an unsupported (001) nanosheet comprising 6 cationic layers of t-ZrO$_2$ (P42/nmc) (indexed on a 3.6 × 3.6 × 5.2 Å cell, with 1 × (3 O replaced by 2 N) on each face per 26 Å² cell) was studied in r2SCAN+rVV10 (remark: not checked against measurements; it may have no barrier to the lower form; only metastable), where its tensile (+) or compressive (−) surface stress along the cell's 5.08 Å axis equals -7.55 N/m, its surface stress perpendicular to the 5.08 Å cell edge (tensile positive) equals -7.31 N/m and its absolute shear surface stress along the 5.08 Å lattice vector equals 4.13 N/m.